DFT results

compound & space group & functional & volume [Å³/atom] \\
\hline
orthorhombic Sc₆Cu₅Au & Cmmm & r2SCAN & 17 \\
triclinic C₁₅H₁₄Br₂O₄ & P1̄ & r2SCAN+rVV10 & 10 \\
orthorhombic PdAu₂Bi & Pmmn & r2SCAN & 20 \\
tetragonal Cs₂SrU₂S₇ & I4/mmm & r2SCAN+rVV10 & 31 \\